Computed values

| Compound | Space group | System | Method | Calculated min. direct gap [eV] |
|---|---|---|---|---|
| Ba$_{2}$O$_{6}$PbZr | P4/mmm | - | DFT-PBE | 0.545 |
| AlGa$_{3}$P$_{4}$ | Cm | - | GW (G0W0 from PBE) | 2.166 |
| CaF$_{4}$Mg | Cmmm | uniaxial strain ∥ [100]: +3.6% | DFT-PBEsol | 6.652 |
| WSnS4 | P-6m2 | +1.2% biaxial strain in the (0001) plane | hybrid DFT (HSE06) | 1.498 |